a-Si2N2O, reaction Si-O + HBr → Si-Br + H-O of one molecule with one Si-O bond, one 1.62 Å bond screened for a low transition-state energy, first shell of attacked Si: 2 O and 2 N, of leaving O: 2 Si at 120° from the bond, results at the TS geometry | r²SCAN+rVV10 (remark: a learned potential made the glass; the attacked bond doesn't fully break; a higher saddle may lie on the way) | Bader charge of the attacked Si 3.12 e | Bader charge of the leaving O -1.56 e | Bader charge of the molecule's Br -0.63 e | Bader charge of the transferred H 0.60 e
methylated silica glass (SiCOH) with three Si atoms for every two methyl groups (simulation cell Si27C18O45H54), reaction Si-O + H2O → Si-OH + H-O of one molecule with one Si-O bond, at one 1.64 Å bond picked for a low product, with the attacked Si bonded to 3 O and 1 C, and the leaving O to 2 Si at an angle of 140° to the bond, in the product | r²SCAN+rVV10 (remark: the glass is a bond-switching model) | Bader charge of the attacked Si 3.16 e | Bader charge of the leaving O -1.50 e | Bader charge of the molecule's O -1.47 e | Bader charge of the transferred H 0.67 e